Calculations on an atomically thin sheet of MoWS₄ (uniaxial strain of -1% parallel to the shortest primitive vector) with HSE06@PBE yield a calculated E_g (direct) of 2.417 eV.